Within harmonic transition-state theory on rev-vdW-DF2, the reaction Ni(iPr-amd)2* → Ni(CH3CH(CH3)NC(CH2)NCH(CH3)CH3)(iPr-amd)* + H* on Ni/Si-terminated NiSi(111) precovered with 1.3 N(CH3)2 per nm² (1.54 nm² cell, iPr-amd: N,N'-diisopropylacetamidinate) (remark: this method missed its lab check on clean surfaces' barriers; the layer rearranges into a higher form than its reference, and a lower one may exist; may be too fast, as any rise to the separated fragments isn't counted) is found to have a log10 k_fwd (s⁻¹) at 200 °C of 2.1, a log10 k_fwd (s⁻¹) at 300 °C of 4.0 and a log10 k_fwd (s⁻¹) at 400 °C of 5.2.
Within HSE06, Pt_Zr in baddeleyite (zirconium(IV) oxide) (charge -3, spin 1/2, about C1 symmetry, nucleus: O with 3 Zr at 2.10 to 2.19 Å and 1 Pt at 2.33 Å, 2.33 Å from the atom with the most spin) (remark: this charge is never the stable one) is found to have a ¹⁷O HFC principal value A_ii (lowest in magnitude) of -62.6 MHz, a principal component of A(¹⁷O) with the second-largest magnitude of -63.1 MHz, a ¹⁷O HFC principal value A_ii (greatest in magnitude) of -134 MHz and a core correction A_1c to the ¹⁷O Fermi-contact hyperfine coupling of 19.4 MHz.